Calculated properties

Q: What does r2SCAN give for Ti8Ir2Ga (110) [C2/m] (8.2 Å film)?
A: The mean distance to the nearest neighbour is 2.553 Å, the distance between the film's outermost nuclei is 7.744 Å and the shortest distance between two atoms is 2.421 Å.

Task: estimate the PBEsol result for FrRbCu2Te2 [Cm].
Answer: bulk modulus 21 GPa

Q: What does optPBE-vdW give for SrCa2Nb3O9 [P-3m1]?
A: The volume is 13 Å³/atom.

Q: What does r2SCAN give for a Sb dopant on a Nb site in A15 Nb3Au (2.08% Sb)?
A: The lattice constant a is 5.223 Å, the mean distance from the doped site to its 14 nearest neighbours is 3.073 Å and the change in volume per atom is 0.394 %.

Task: estimate the PBEsol result for ordered Ta0.25Nb1.75O3 [R3] (remark: doubtful: the gap is so narrow that the bands may be inverted).
Answer: hole mass (harmonic mean over directions) 2.202 m_e

Task: estimate the HISS result for MgSc5N6 (010) [C2/m] (4.7 Å film).
Answer: work function 4.1 eV

Q: What does HSE06 give for Na3SmBr6 (11-20) [R-3] (3.7 Å film)?
A: The computed band gap is 2.5 eV.

Task: estimate the HSE06+D3(BJ) result for a two-dimensional structure of AgSb2Te4 [R-3m] (1 layer).
Answer: density of states within about 0.2 eV of the Fermi level 0.384 states/eV per atom

Q: What does r2SCAN give for RbLiSnF6 (11-20) [P312] (8.1 Å film)?
A: The ionization energy is 7.1 eV.

Measurements on bulk RhAsS (phase not stated) find a band gap of 1.2 eV.
Q: What does sX-LDA give for RhAsS (001) [P2_13] (11.5 Å film)?
A: The computed band gap is 0.7 eV.

Q: What does rev-vdW-DF2 give for filled skutterudite LaPt4Ge12?
A: The density of states within about 0.4 eV of the Fermi level is 0.454 states/eV per atom.

Q: What does r2SCAN give for Rb2OsO4 (101) [I-42m] (5.1 Å film)?
A: The surface energy is 0.1 J/m2.

Q: What does optB88-vdW give for the (11-20) surface of Pt2NiCu5 [R3m] (3.9 Å film) (remark: doubtful: it includes the strain energy of another functional's geometry)?
A: The surface energy is 2.2 J/m2.

Q: What does rVV10 give for MgScTi4Co6 [I4/mmm]?
A: The volume is 14 Å³/atom.

Task: estimate the PET-MAD-S 1.6 (machine-learned potential) result for Ta8Mo [I4/mmm].
Answer: bulk modulus 145 GPa

Task: estimate the HSE06 result for a Cd dopant on an Au site in K3Au3As2 [R-3m] (1 in 12).
Answer: computed widest gap near the Fermi level 1.482 eV and computed gap between filled and empty levels 0.000 eV

Task: estimate the HSE06 result for K2LiInAs2 (010) [Cmce] (7.8 Å film).
Answer: mean distance to the nearest neighbour 2.951 Å, distance between the film's outermost nuclei 5.499 Å and shortest distance between two atoms 2.710 Å

Task: estimate the LDA result for WPt2Ni (100) [I4/mmm] (3.8 Å film).
Answer: computed band gap 0.0 eV

Task: estimate the EAM (force field) result for Pt4Au4MgAg7 [R3m].
Answer: volume 16 Å³/atom

Q: What does PET-OMAD-S (machine-learned potential) give for HfNbSn [I4/mmm]?
A: The energy of formation is -0.4 eV/atom.

Task: estimate the r2SCAN result for an In dopant on a Ga site (next to 4 N) in Ga2NP [R3m] (1 in 16).
Answer: substitution energy 0.3 eV

Task: estimate the r2SCAN result for a neutral Pd-on-Ag antisite in Pd6NiAg [P4/mmm] (32-atom cell).
Answer: mean outward shift of the defect site's first shell of neighbours -0.016 Å and largest shift of a host atom 0.023 Å

Task: estimate the LDA result for NiAl5 (10-10) [P-3m1] (7.3 Å film).
Answer: density of states within about 0.2 eV of the Fermi level 0.468 states/eV per atom

Task: estimate the PBEsol+D3 result for a sheet of La2GeI2 [P-3m1] (1 layer).
Answer: mean electron mass 0.20 m_e